First-principles data

[DFT (PBEsol)] Al4BiPSb2 [P-4m2, No. 115]: volume = 27.3 Å3/atom
[HSE06 hybrid DFT] PbSn [P-6m2, No. 187]: theoretical E_gap = 0.00 eV